First-principles data

Within DFT (PBEsol), WRuNi2 (P4/mmm) is found to have a B_0 of 293 GPa.
Rb2NaLiTe2 (P-4m2) was studied in SevenNet-l3i5 (machine-learned potential), where its B_0 equals 15 GPa.